formula, symmetry, method, result, expt.
TaNbCN, Cm, rVV10, N(EF) 0.527 states/eV per atom; avg. Fermi velocity vF 3.558 10⁵ m/s, -
GdMn2Ge2, I4/mmm, DFT-PBE, total magnetic moment per atom 2.2 Bohr magnetons per atom, "saturation moment per atom 0.72 μB (ThCr2Si2 type, 4.2 K, at 120 kOe)"